formula; space group; method; remark; result; expt.
zirconium (Zr); Ibam; r²SCAN; -; "reflectance at a wavelength of 450 nm 58 %; reflectance at a wavelength of 550 nm 61 %; reflectance at a wavelength of 633 nm 61 %; reflectance at a wavelength of 650 nm 62 %"; -
SrMnIrSi2; I-4m2; r²SCAN; -; "worst-axis ρ0λ 26.1 ×10⁻¹⁶ Ω m²; spin polarisation of the current 38 %"; -
AgV4O10; P1; r²SCAN+U; -; "C45 -2.4 GPa; C46 -3.0 GPa; C56 0.5 GPa"; -
Fr2DyAgF6; Fm-3m; r²SCAN; 4f levels left out; "distance to the convex hull 0.0 meV atom⁻¹; mass density 6.88 g/cm^3; DFT+SOC formation energy -3.194 eV/atom"; -
MnHCl3; P-1; r²SCAN+U+rVV10; -; "mean Mn Bader volume 11.4 Å³; mean H Bader volume 3.4 Å³; mean Cl Bader volume 29.5 Å³"; -
CePd2As2; I4/mmm; r²SCAN; -; electronic density of states at the Fermi level N(EF) 0.31 per eV per atom; -
Ca2Au4ZnGa3; P-4m2; r²SCAN; -; formation energy per atom -0.59 eV/atom; -
tetragonal WO3; P4/ncc; HSE06; -; calculated band-gap energy 2.37 eV; WO3 (phase not stated): band gap 2.8 eV (orthorhombic)
RaHgBr4; I4_1/amd; r²SCAN+rVV10; -; "effective mass of electrons in the (001) plane 0.41 m0; electron effective mass along the c axis 0.26 m0"; -
ScPd8Ag2; C2/m; r²SCAN; -; "real dielectric function ε1(633 nm) -5.6; ε″(633 nm) 24"; -
CaIn2Sn6; C2/m; r²SCAN; -; "nearest-neighbour Sn–Sn distance 2.93 Å; distance between the nearest indium and tin atoms 3.19 Å; distance between the nearest calcium and tin atoms 3.26 Å"; -
HgThF6; Fm-3m; r²SCAN; -; "calculated minimum direct band gap 4.78 eV; calculated band-gap energy (incl. SOC) 4.08 eV"; -
V5MoGe2; P-4m2; r²SCAN; -; "C11 361 GPa; C12 125 GPa; C13 133 GPa; C33 367 GPa; C44 83.9 GPa; C66 77.8 GPa"; -
CaTcO3; Pnma; r²SCAN; -; "∂Eg/∂p -0.1 meV/GPa; calculated band-gap deformation potential dE_g/d ln V 0.01 eV; calculated dE_g^dir/d ln V 0.17 eV; volume scaling exponent of the magnetic moment 0.45; bulk modulus under hydrostatic loading 190 GPa"; -
Pd3Cu; Pm-3m; r²SCAN; -; "bare intraband plasma frequency ħω_p 6.83 eV; lowest bulk plasmon energy 7.83 eV; negative of the ratio of the real to the imaginary part of the permittivity at 633 nm 0.71; solar absorptance of an opaque sample 27 %; visible transmittance T_vis at a film thickness of 10 nm 23 %; average interband ε₂ between 800 and 2500 nm 36"; -
ZrHSeI; R3m; r²SCAN+rVV10; -; "number of 5p electrons per iodine atom in filled states 5.1; occupied I 5p band center relative to the valence band maximum -3.18 eV"; -
C14H12CoN4; C2/c; r²SCAN+rVV10; -; "distance to the convex hull 210 meV atom⁻¹; atomisation energy per atom 5.14 eV/atom; mass density 1.46 g/cm^3"; -
C6H8AuN3; C2/m; r²SCAN; -; r2SCAN gap without SOC 1.88 eV; -
SmSF; P4/nmm; r²SCAN; -; "m* of holes parallel to the (001) plane 0.44 m0; mh* along c 6.8 m0"; -
SrPd8Cu4; I4/mmm; r²SCAN; -; formation energy per atom -0.23 eV/atom; -
HfCoBN; P4/nmm; r²SCAN; -; formation energy per atom -1.03 eV/atom; -
SrPd9Sb2; I4_1/amd; r²SCAN; -; mean atomic volume 18.0 Å^3/atom; -
Ag2Cr2SiS6; C2/m; r²SCAN; -; "distance between the nearest silicon and sulfur atoms 2.30 Å; distance between the nearest silver and sulfur atoms 2.37 Å; distance between the nearest chromium and sulfur atoms 2.38 Å"; -
UReB4; Cmmm; r²SCAN; -; "U 6d partial density of states at the Fermi level per eV per U atom 0.13; U 5f partial density of states at the Fermi level per eV per U atom 1.34; Re 5d partial density of states at the Fermi level per eV per Re atom 0.28; B 2p partial density of states at the Fermi level per eV per B atom 0.052"; -